MS1 predicts that LaMg4Ge3 [P4/mmm] has an E_f of -0.43 eV/atom.

AM05 predicts that In2CuTi2Zr [I4/mmm] (remark: doubtful: it includes the strain energy of another functional's geometry) has an E_f of -0.19 eV/atom.

WC gives In6SbPTe4 [C2/m] (remark: doubtful: it includes the strain energy of another functional's geometry) an E_f of -0.22 eV/atom.

LDA gives TiNbO4 [Cmmm] (remark: doubtful: it includes the strain energy of another functional's geometry) an E_f of -3.17 eV/atom.